{"compound": "Al2AsIn2PSb2", "space_group": "Amm2, no. 38", "method": "r2SCANh", "Al4PAsSb2–In4PAsSb2 mixing energy (Amm2 endmembers as reference) [meV atom⁻¹]": 10.02}